DFT results

compound, symmetry, theory, density of electronic states g(E) within roughly 0.4 eV on either side of the Fermi level [states/eV per atom]
NbW3Se8, Pmm2, LDA+SOC, 0.302